{"compound": "fluorinated m-HfO2(-111) with 18.3 F/nm²", "system": "reaction HfH* + 3 F* → Hf vacancy + HfHF3(g) at a top Hf atom (originally bonded to 6 F; already out on the surface, 6.3 Å from its lattice site), in a rebuilt form of the surface, 1.31 nm² cell", "method": "HSE06-D3(BJ)//r2SCAN+rVV10", "remark": "not checked against measurements; the surface has many rebuilt forms, and lower ones may exist; the surface is metastable, as it has a lower form", "ΔE_des of the etch product [eV]": 2.33}
{"compound": "beta-Si3N4", "space_group": "P63/m", "system": "vanadium (V, which isn't a vacancy) on Si's site, charge -1, spin 1, about Cs symmetry, nucleus: N with 2 Si at 1.69 Å and 1 V at 1.94 Å, 1.94 Å from the atom with the most spin", "method": "DD-PBE0 on HSE06 geometries", "remark": "the sign means little, as η is near 1", "¹⁴N nuclear quadrupole coupling constant [MHz]": -1.41}
{"compound": "otherwise H-covered Ge(001)-2×1", "system": "reaction SbH3(g) → SbH2* + H* (dissociative adsorption; SbH2 goes to the Sn atom and H to the Ge atom) at the two atoms of one dimer (bare Ge and bare Sn), 2.56 nm² cell", "method": "HSE06-D3(BJ)//r2SCAN+rVV10 with a ωB97M-V cluster correction", "remark": "r2SCAN+rVV10 missed its lab check on barriers; one fragment hasn't reached its own site; other bonds change too", "reverse reaction barrier [eV]": 1.49}
{"compound": "H diffusion along the coincidence interface of Cu(111) with C-terminated 3C-SiC(-1-1-1)", "system": "matched at 13:9 surface cells, rotated by 13.9°, SiC strained by -1.4% and -1.4%", "method": "RPBE", "remark": "the same calculation in r2SCAN missed its lab check; an idealized interface", "energy penalty for substitutional occupancy by H relative to its most stable state there [eV]": 0.00, "relative energy of interstitial H, referenced to the most stable H state there [eV]": 0.30}